Calculated properties

- palladium sulfide [P6₃/mmc, no. 194]: LDA density of states within about 0.2 eV of the Fermi level 0.500 states/eV per atom, mean Fermi velocity 3.611 10⁵ m/s
- Ni4Zn3Ge [I4/mmm], (100) surface, 3.8 Å film: GGA-PBEsol (remark: doubtful) density of states within about 0.2 eV of the Fermi level 0.632 states/eV per atom
- (100)-oriented CoAu₂Zn₅ surface [I4/mmm, no. 139], 3.9 Å film: HSEsol density of states within about 0.2 eV of the Fermi level 0.297 states/eV per atom
- (100)-oriented Sc₃PdGe₃ surface [C2/m, no. 12], 9.5 Å film: r²SCAN+rVV10 density of states within about 0.2 eV of the Fermi level 0.616 states/eV per atom